Q: What does rev-vdW-DF2 + harmonic transition-state theory give for oxygen outdiffusion at the ruthenium (10-11) surface (oxygen at 1.5 atoms per nm², moving from its lowest energy minimum at depths of 2.15 to 4.3 Å to its lowest at depths up to 2.15 Å) (remark: this method missed its lab check)?
A: The log10 of the rate coefficient in 1/s at 200 °C is -1.0, the log10 of the rate coefficient in 1/s at 300 °C is 1.5 and the log10 of the rate coefficient in 1/s at 400 °C is 3.2.

Task: estimate the harmonic transition-state theory on RPBE//rev-vdW-DF2 result for the surface reaction HCOOH* → HCO* + OH* on Mo(321) precovered with 1.2 PhEt/nm² (1.67 nm² cell, PhEt: ethylbenzene).
Answer: log10 k_fwd (s⁻¹) at 200 °C 9.0, log10 k_fwd (s⁻¹) at 300 °C 9.7, log10 k_fwd (s⁻¹) at 400 °C 10.2 and log10 kb (s⁻¹ per site, unit coverages) at 300 °C -6.1

Task: estimate the RPBE result for a single Pd adatom at a close-packed step of Ni(100) (remark: the same calculation in r2SCAN+rVV10 missed its lab check on barriers).
Answer: upper-terrace diffusion barrier (hopping) 0.640 eV, barrier to adatom hopping along the ascending step edge, on the lower terrace side 0.299 eV, descent saddle-point energy for the hop mechanism, relative to the upper-edge adsorption site 0.948 eV, step-edge (Ehrlich–Schwoebel) barrier for interlayer hopping, descent saddle minus terrace saddle 0.279 eV, energy barrier for an adatom at the upper step edge to descend by exchange with a step-edge atom 0.911 eV and Ehrlich–Schwöbel barrier via atomic exchange (saddle-point energy at the step minus that on the terrace) 0.241 eV

Task: estimate the rev-vdW-DF2//r2SCAN+rVV10 result for aluminum (100) surface, bare before adsorption, with 3.1 × 10¹⁴ Br atoms/cm² adsorbed (1.27 nm² slab cell) (remark: a rebuilt layer, which a real surface needn't reach; r2SCAN+rVV10 missed its lab check on level shifts).
Answer: E_vac − EF 5.08 eV and work function shift with respect to the unmodified surface 0.64 eV

Task: estimate the r2SCAN+rVV10 result for Ta at the coincidence interface of Ru(0001) with two sheets of graphene (one solute atom per 0.82 nm², matched at 13:16 surface cells, rotated by 13.9°, graphene strained by -1% and -1%) (remark: not checked against measurements; an idealized interface, with no sites tried inside the graphene).
Answer: lowest segregation energy, referenced to a substitutional site in bulk Ru (negative values favour segregation) -0.50 eV

Task: estimate the RPBE result for cadmium selenide (F-43m, No. 216) (tensile loading in the [111] direction, uniaxial stress state) (remark: the same calculation in r2SCAN missed its lab check).
Answer: ideal tensile strength σ_ideal at the first Cauchy stress maximum 5.36 GPa

Q: What does HISS give for Hf on Si's site near the interface of pseudomorphic Si0.75Ge0.25 on Si(001) (2.1 Å into the Si0.75Ge0.25 from interface 1, at a site bonded to 4 Si, Fermi level at the VBM of Si0.75Ge0.25, against hcp Hf and Si) (remark: one site in one model; a hybrid's energy for a metal is a doubtful reference; not checked against measurements)?
A: The defect formation energy in charge state 0 is 2.51 eV.

Q: What does LDA on PBEsol geometries give for randomly distributed Cu_W substitutional defects in tungsten (Im-3m, No. 229) (c = 3.0/100 per lattice site)?
A: The Fermi-level DOS per atom is 0.48 states/(eV atom).

Task: estimate the r2SCAN result for an In atom (bonded to 5 O; 3.72 Å from the defect) at interstitial H (charge -1; as a hydroxyl; nearest metals In at 2.6 Å, In at 2.7 Å, In at 2.7 Å, In at 2.8 Å and In at 2.9 Å) in In2O3 in the amorphous state (remark: such values missed their lab check, which had only other elements; a learned potential made the glass; it may ionize in a larger cell; metals trap two of the electrons, and in HSE06 such forms are almost never as stable as charge +1; includes a lasting rearrangement of the glass).
Answer: ¹¹⁵In C_Q -225 MHz and EFG asymmetry parameter η 0.81

Q: What does ωB97M-V/SMD//B3LYP-D4 give for the Si(OH)3-SiH(SiH3)2 silicon model cluster at the second transition state of aqueous HO2⁻ oxidation of its Si-Si bond (3 further explicit waters, etchant at 1 mol/L, multistep oxidation; at this point: Si-O forms, Si-Si breaks, O-O breaks and H transfer)?
A: The Si-Si Wiberg bond order (bond to the leaving group) is 0.56, the partial charge on the central Si from IAO population analysis is 1.67 e and the leaving-silicon IAO charge is -0.10 e.

Q: What does HSE06 give for a Si vacancy near the interface of Si2N2O on Si(001) (0.9 Å into the Si from interface 1, at a site bonded to 2 N + 2 Si) (remark: one site in one model; a nearby site is lower; a lower state of another sort isn't counted; includes a wider rearrangement of the stack; the carrier is trapped on other atoms nearby; its rebonding leaves an atom further out short of a bond; this method missed its lab check)?
A: The defect level (+2/+1) above EV of silicon is 0.17 eV, the EC − Et (+2/+1, Si) is 0.96 eV, the +2/+1 CTL referenced to the VBM of amorphous Si2N2O is 1.67 eV, the trap depth below the conduction band of amorphous Si2N2O, +2/+1 transition is 3.34 eV, the defect level (+1/0) above EV of silicon is 0.42 eV and the EC − Et (+1/0, Si) is 0.70 eV.

Task: estimate the LDA result for polar Pca2₁ HfO2 with cation-site fractions of 6.25% Si and 6.25% Ti (fully relaxed, single Hf28Si2Ti2O64 SQS) (remark: not checked against measurements; the polar phase is strongly distorted; uncertain, as one strain is very soft).
Answer: Hill bulk modulus, BH 160 GPa and modulus of rigidity (Hill average) 71 GPa